When N at a subsurface interstitial site of Sc-terminated ScSi(010) (axes c < a < b, the most weakly bound atom of an adsorbed layer of 10.3 N atoms/nm² (6 per cell), with the others left on the surface, most stable site 2.15 to 4.3 Å deep) is calculated with r2SCAN+rVV10 on rescaled rev-vdW-DF2 geometries (remark: the same calculation in rev-vdW-DF2 missed its lab check on pure metals; a host atom moved far off its site), the relative energy vs. surface N is 0.46 eV. We ran binary-encounter-Bethe (BEB) theory on G0W0 levels//ωB97X-D3(BJ) on gaseous ClO (name: chlorine monoxide) (remark: not checked against measurements) and found that its total EI cross section (12 eV) is 0.0583 Å², its total EI cross section (15 eV) is 0.381 Å², its total EI cross section (20 eV) is 1.29 Å², its total EI cross section (30 eV) is 2.77 Å², its total EI cross section (50 eV) is 4.17 Å² and its total EI cross section (70 eV) is 4.59 Å². We ran rev-vdW-DF2 on an ordered monolayer of the carboxylic acid C12H24O3 (R-COOH → RCOO* + H*, R = 11-hydroxyundecyl, H* on a surface anion) on unpassivated (110) face of rutile-structured SnO$_2$ (3.11 molecules per nm², 2 per cell) (remark: sensitive to the slab's thickness) and found that its number of gauche defects in the chains is 0 per cell, its ⟨N$_{bonds}$⟩ (molecule–surface) is 1.5 per molecule and its bond length ⟨r(O_mol–Sn_surf)⟩ is 2.16 angstrom. We ran rev-vdW-DF2//r2SCAN+rVV10 on Ge(111) with top-site H termination (one H per top Ge atom) and 0.8 Br per nm² substituted for H (1.25 nm² cell) (remark: r2SCAN+rVV10 missed its lab check on level shifts) and found that its E$_{vac}$(modified) − E$_{vac}$(unmodified), each relative to the potential deep in the slab is 0.28 eV. We ran r2SCAN+rVV10 on the band of the O-H stretch of hydrogen-bonded OH bonded to two Hf (the higher in wavenumber of 2 such; one mode per cell) at the reacting site after the step O-H* + MoO2Cl2 → O-MoO2Cl* + HCl on a-HfO$_2$ (6.7 OH/nm²) (1.2 nm² cell) (remark: such values missed their lab check in r2SCAN+rVV10; one small patch, and a learned potential made the glass; the product may have lower forms; rough for a hydrogen-bonded group) and found that its band position with Morse anharmonic correction is 3460 cm⁻¹. We ran r²SCAN on an In atom (bonded to 6 O; 3.66 Å from the defect) at interstitial H (charge -1; as a hydroxyl; nearest metals Zn at 2.3 Å, Zn at 2.3 Å, Zn at 2.6 Å, In at 2.6 Å and In at 2.6 Å) in amorphous In-Zn mixed oxide with a molar In-to-Zn ratio of 1:5 (remark: such values missed their lab check, which had only other elements; a learned potential made the glass; metals trap two of the electrons, and in HSE06 such forms are almost never as stable as charge +1) and found that its ¹¹⁵In NMR quadrupolar coupling parameter C_Q is -297 MHz and its EFG asymmetry parameter η is 0.23. When Rh_i in amorphous Nb$_2$O$_5$ (charge +2, Fermi level at mid-gap, mean over cells' lowest sites) is calculated with DD-PBE0 on r2SCAN geometries (remark: not checked against measurements; a learned potential made the glass), the insertion energy relative to an isolated Rh atom is -4.73 eV. We ran r²SCAN on Si (Fd-3m) with Mn on 0.781% of the Si sites (3.9×10²⁰ cm⁻³) (periodic array of neutral dopants, at the undoped r2SCAN lattice, no spin-orbit coupling) (remark: not checked against measurements; the valence band edge is ill-defined) and found that its calculated average energy above E$_V$ of the second-lowest majority-spin defect band in the gap is 0.49 eV, its calculated bottom of the second-lowest in-gap impurity band in the majority-spin channel, referenced to the valence band maximum is 0.31 eV, its calculated upper edge of the second-lowest majority-spin in-gap impurity band relative to the VBM is 0.67 eV, its filling of the second-lowest spin-majority impurity band within the gap is 5 %, its localisation on Mn of the next-to-lowest majority-spin impurity band in the gap is 27 % and its weight of the second-lowest majority-spin in-gap impurity band on the atoms neighboring Mn is 26 %. We ran B3LYP-D4/C-PCM on the second transition state in the aqueous cleavage of the Ge-O bond of Ge(OH)3-OSiH3 (a cluster model of SiGe's oxide) by water (4 further explicit waters, in pure water, associative path; at this point: 2 H transfers) and found that its Ge-O bond distance (bond to the leaving group) is 1.888 angstrom and its abs(ν$_{imag}$) is 494 cm⁻¹. When As on Al's site in wurtzite AlN (space group P63mc) (net spin 1 μB at charge -1 and 0 μB at charge -2) is calculated with HISS (remark: one charge is never the lowest (negative U)), the mass-weighted lattice relaxation ΔQ between the -1 and -2 charge states is 1.85 amu^½ Å and the max. atomic displacement, -1/-2 is 0.23 angstrom. We ran HISS on interstitial H in the Si$_3$N$_4$/Si(001) interface region (1.5 Å into the amorphous Si3N4 from interface 2, bonded to 1 N at charge +1, bonded to 1 Si at charge -1, Fermi level at the VBM of Si, against H2 molecules) (remark: one site in one model; the H stays a proton, with its electrons on the stack's own atoms; not checked against measurements) and found that its ΔE$_f$, charge state 0 is 0.81 eV. We ran r2SCAN+rVV10//rev-vdW-DF2 on CH$_3$Br on (131)-oriented C54 TiSi$_2$ with a mixed Si/Ti terminating layer (crystal axes chosen so that a < b < c) (remark: the same calculation in rev-vdW-DF2 missed its lab check on binding energies) and found that its harmonic ΔG$_{ads}$ at 200 °C, 10 Pa is 0.07 eV, its harmonic ΔG$_{ads}$ at 300 °C, 10 Pa is 0.29 eV and its harmonic ΔG$_{ads}$ at 400 °C, 10 Pa is 0.50 eV.